DFT results

Q: What does MACE-MPA-0 (machine-learned potential) give for TaNb3Ir5 (Imm2)?
A: The isotropic shear modulus μ (Hill approximation) is 108.1 GPa, the VRH Young's modulus is 286.3 GPa, the ω<sub>max</sub>(Γ) of the simulation cell is 203.8 1/cm, the formation energy referenced to the I4/mmm phases of Ta<sub>4</sub>Ir<sub>5</sub> and Nb<sub>4</sub>Ir<sub>5</sub> is -6.904 meV/atom, the ν<sub>H</sub> is 0.324 and the longitudinal sound velocity v<sub>l</sub> (polycrystalline) is 5.027 km s⁻¹.

Q: What does r²SCAN give for neutral interstitial Li in HfP<sub>2</sub>Sr (R3m) (28 atoms/cell)?
A: The largest displacement of a host atom is 0.151 Å.